Calculated properties

With r2SCAN+rVV10, we obtain for Ga4B9N9Se4 (P3m1) a formation energy of -1.2 eV/atom.
With r2SCANh, we obtain for the magnesium mercury phosphide Mg2HgP2 (R-3m) a formation energy of -0.5 eV/atom.
With r2SCAN+rVV10, we obtain for the lithium copper aluminum phosphide Li2CuAlP2 (P-4m2) a formation energy of -0.6 eV/atom.
Calculations on the lithium tin arsenide LiSn2As2 (R-3m) with rev-vdW-DF2 yield a formation energy of -0.2 eV/atom.
Calculations on the sodium magnesium niobium oxide Na3Mg2NbO6 (C2/m) with r2SCAN meta-GGA yield a formation energy of -2.6 eV/atom.
Calculations on the barium lead fluoride BaPb2F6 (P3) with HSEsol yield a formation energy of -2.9 eV/atom.
With DFT (PBE), we obtain for perovskite lutetium manganite a formation energy of -2.6 eV/atom.
With r2SCAN+U, we obtain for CrWO4F2 (P1) a formation energy of -2.3 eV/atom.
Calculations on the scandium titanium rhodium germanide ScTiRh2Ge2 (Pnma) with r2SCAN meta-GGA yield a formation energy of -0.9 eV/atom.
With r2SCAN meta-GGA, we obtain for the Ba-Hg-Pb compound BaHgPb (P-6m2) a formation energy of -0.6 eV/atom.
With r2SCAN meta-GGA, we obtain for the titanium iron cobalt silicide TiFeCo4Si2 (R-3m) a formation energy of -0.5 eV/atom.
Calculations on V2MoB6 (P6/mmm) with DFT (PBE) yield a formation energy of -0.6 eV/atom.